Calculated properties

N12 gives a 2D sheet of monoclinic Mo2 Nb1 Se4 Te2 (Cm) (2L) a computed energy gap of 0.0 eV.
DFT-r2SCAN gives a substitutional Bi impurity at the Se site (4-fold site) in tetragonal Na1 Se2 (I4̄2d) (1 in every 32 substituted) an energy of substitution of 1.0 eV.